Compound & System & Method & Remark & Result \\
\hline
gallium vacancy near the interface of an Al$_2$O$_3$ layer on the Ga-terminated GaAs(001) surface & 9.0 Å into the GaAs from interface 2, the lower cation-terminated (001) face of GaAs against Al2O3, at a site bonded to 4 As & TASK & one site in one model; a metastable level in HSE06; the same calculation in HSE06 missed its lab check & Fermi level position above the GaAs VBM where the stable charge state changes between -1 and -2 0.38 eV \\
•As≡Ga3 dangling bond with an added H, near the interface of HfO$_2$ on GaAs(110) & 1.1 Å into GaAs from interface 2, the lower-side (110) GaAs–HfO$_2$ interface & HISS & one site in one model; one charge is only metastable; a lower structure may be missing; the passivant doesn't stay bonded at the defect; the defect moves or rebonds away from this site; its depth differs with its charge; the same calculation in HSE06 missed its lab check & Fermi level position above the GaAs VBM where the stable charge state changes between 0 and -1 1.77 eV \\